Simulation summary

With transition-state theory on r2SCAN+rVV10, we obtain for MoCl5 adsorbed on α-cristobalite SiO2(101) with 4.9 Si-H per nm² (1.63 nm² cell) (remark: not checked against measurements) a decadic logarithm of the molecular desorption rate constant in s⁻¹ at 150 °C of 12.6.
With transition-state theory on rev-vdW-DF2//r2SCAN+rVV10, we obtain for (benzene)(1,3-cyclohexadiene)ruthenium adsorbed on a full inhibitor layer of acetylacetone (enol) (bound by Hacac + NH2* → C5H7O2* + NH3; 3.4 per nm²), less one molecule per cell, on a-Si3N4 with 4.3 NH2/nm² and 4.3 NH/nm² (1.16 nm² cell) (remark: not checked against measurements; one patch of a glass that a learned potential made; the slab has a lower form; with estimated vibrations) a decadic logarithm of the molecular desorption rate constant in s⁻¹ at 150 °C of 12.7.
Calculations on HfCl4 adsorbed on a full inhibitor layer of 1-hexyne (bound by BuCCH → C6H9* + ½ H2; 5.4 per nm²) on clean W(110) (1.48 nm² cell) with transition-state theory on optB88-vdW//r2SCAN+rVV10 (remark: not checked against measurements; with estimated vibrations) yield a decadic logarithm of the molecular desorption rate constant in s⁻¹ at 150 °C of 11.1, a decadic logarithm of the molecular desorption rate constant in s⁻¹ at 250 °C of 12.2 and a decadic logarithm of the molecular desorption rate constant in s⁻¹ at 350 °C of 12.8.
With transition-state theory on r2SCAN+rVV10, we obtain for isopropoxodimethylaluminium adsorbed on a full inhibitor layer of aniline (bound by aniline + OH* → C6H6N* + H2O; 4.5 per nm²) on a-Al2O3 (7.2 OH/nm²) (1.11 nm² cell) (remark: not checked against measurements; one patch of a glass that a learned potential made; the slab has a lower form; with estimated vibrations) a decadic logarithm of the molecular desorption rate constant in s⁻¹ at 150 °C of 12.6.
Calculations on bis(ethylbenzene)molybdenum adsorbed on a full inhibitor layer of butanethiol (bound by BuSH → C4H9S* + ½ H2; 5.6 per nm²) on pristine TiN(100) (1.78 nm² cell) with transition-state theory on optB88-vdW//r2SCAN+rVV10 (remark: not checked against measurements; a structure isn't fully relaxed; its electronic state is in doubt; the reference layer relaxed to a lower form; with estimated vibrations) yield a decadic logarithm of the molecular desorption rate constant in s⁻¹ at 150 °C of 10.1, a decadic logarithm of the molecular desorption rate constant in s⁻¹ at 250 °C of 11.7 and a decadic logarithm of the molecular desorption rate constant in s⁻¹ at 350 °C of 12.8.